DFT results

formula & space group & case & method & remark & Debye temperature from elastic constants [K] \\
\hline
trigonal InB2P2Sb & P3m1, #156 & - & BEEF-vdW & - & 409.9 \\
orthorhombic Ta7W & Cmmm, #65 & - & GGA-PBEsol & - & 265.1 \\
K3AgBr3I & Cm & - & GGA-PBEsol & - & 135.4 \\
monoclinic Ca2Cd3Se4Te & Cm, #8 & - & SevenNet-l3i5 (machine-learned potential) & - & 223.7 \\
tetragonal Mg2ScAg & P4mm, #99 & - & GGA-PBEsol & - & 312.7 \\
cotunnite-type PbBr2 & - & under 4 GPa pressure & r²SCAN & - & 155.1 \\
Lu2O2S & P63/mmc & - & GGA-PBEsol & - & 372.5 \\
monoclinic Au3Cu2Ag & C2/m, #12 & - & EAM (force field) & - & 213.7 \\
rhombohedral LaScPS & R3m, #160 & - & GGA-PBEsol & - & 395.8 \\
monoclinic SrPtAs2 & P2/m, #10 & - & HSE06 & - & 236.9 \\
LiHf2Ti & P4/mmm & - & HSE06 & - & 277.1 \\
cubic Ra2ZrTiO6 & Fm-3m, #225 & - & PET-MAD-S 1.6 (machine-learned potential) & - & 461.2 \\
orthorhombic AgNbSe3 & Cmcm, #63 & - & GGA-PBEsol & - & 256.9 \\
RhIn2 & Cmc21 & - & GGA-PBEsol & - & 233.6 \\
monoclinic CaAgO2 & C2/m, #12 & - & MACE-MPA-0 (machine-learned potential) & doubtful & 309.7 \\
hexagonal CsAgTe & P6_3/mmc, #194 & - & GGA-PBEsol & - & 162.9 \\